compound & case & method & mean bond length from B to the ligand's alcohol O [Å] & d_av(B–O_carboxyl) [Å] & d_avg(B–OH) [Å] & average B–O distance to the coordinated water molecules [Å] & total number of HBs donated to the outer solvating waters & H-bond count with outer waters (solute as acceptor) \\
\hline
[B(C6H6O7)(OH)(H2O)] species in an aqueous medium & tetrahedral, singlet, ligand bound by 1 alcohol O and 1 carboxyl O, protonated at carboxyl O ×2; ligand, in any protonation state: citrate & B3LYP-D4/C-PCM with 12 explicit outer waters & 1.463 & 1.517 & 1.413 & 1.516 & 4 & 5 \\